Computed values

r2SCAN predicts that cubic TaW3 in Fm-3m has a mass density of 18.65 g cm⁻³, an energy relative to competing phases of 6 meV atom⁻¹, a cohesive energy of the solid of 8.06 eV/atom and a N(EF) of 0.40 per eV per atom.